Computed values

Within RPBE//r²SCAN+rVV10, the reaction Zr(OH)4* → Zr vacancy + Zr(OH)4(g) at a top Zr atom (originally bonded to 6 F; already out on the surface, 6.4 Å from its lattice site) on fluorinated monoclinic ZrO2(-111), with 18.0 F per nm² (in a rebuilt form of the surface, 1.33 nm² cell) (remark: not checked against measurements; a state may be metastable; the surface has many rebuilt forms, and lower ones may exist; the surface is metastable, as it has a lower form) is found to have a desorption energy of the etch product of 1.18 eV.